At the HSE06 hybrid DFT level, Ni2TaPO7 (No. 8) (remark: not the ground state) shows a lowest optical phonon at the zone centre (negative if imaginary) of 88.03 cm⁻¹.
According to r2SCAN meta-GGA, MgScNO (P4/mmm) has a lowest optical phonon at the zone centre (negative if imaginary) of 254.4 cm⁻¹, a mean lattice thermal conductivity at 300 K of 26.84 W/(m K), a lattice thermal conductivity across the c axis at 300 K of 27.08 W/(m K), a lattice thermal conductivity along the c axis at 300 K of 26.35 W/(m K) and a mean lattice thermal conductivity at 300 K with a single isotope of each element of 27.43 W/(m K).
At the PET-OMAD-S (machine-learned potential) level, NbSiP (No. 129) shows a lowest optical phonon at the zone centre (negative if imaginary) of 144.6 cm⁻¹.
At the DFT (PBEsol) level, Ir2ZnSi (No. 123) shows a lowest optical phonon at the zone centre (negative if imaginary) of 62.93 cm⁻¹.
According to SevenNet-0 (machine-learned potential), Nb2AlN (R-3m) (remark: doubtful: it relaxed to a cell whose proportions differ from the given one's by over 8%) has a lowest optical phonon at the zone centre (negative if imaginary) of 130.8 cm⁻¹.
According to DFT (PBEsol), Mg3CdS4 (P-4m2) has a lowest optical phonon at the zone centre (negative if imaginary) of 59.75 cm⁻¹.
According to PET-OMat-S+D3(BJ) (machine-learned potential), In3AlP2Sb2 (Pmm2) has a lowest optical phonon at the zone centre (negative if imaginary) of 34.08 cm⁻¹.
At the PET-OMat-S (machine-learned potential) level, Ga4As3Sb (No. 156) shows a lowest optical phonon at the zone centre (negative if imaginary) of 35.67 cm⁻¹, a mean lattice thermal conductivity at 300 K of 14.88 W/(m K), a lattice thermal conductivity across the c axis at 300 K of 16.60 W/(m K), a lattice thermal conductivity along the c axis at 300 K of 11.43 W/(m K) and a mean lattice thermal conductivity at 300 K with a single isotope of each element of 15.11 W/(m K).
According to DFT (PBEsol), Mo2SiGe3 (No. 5) has a lowest optical phonon at the zone centre (negative if imaginary) of 105.8 cm⁻¹.
According to DFT (PBEsol), HfNbV2C4 (No. 65) has a lowest optical phonon at the zone centre (negative if imaginary) of -140.7 cm⁻¹.
According to PET-MAD-S 1.6 (machine-learned potential), NaGaAs (No. 12) has a lowest optical phonon at the zone centre (negative if imaginary) of 83.74 cm⁻¹.
At the PET-OMat-S (machine-learned potential) level, Y5InN6 (No. 10) (+2.4% biaxial strain in the (010) plane) shows a lowest optical phonon at the zone centre (negative if imaginary) of 61.34 cm⁻¹.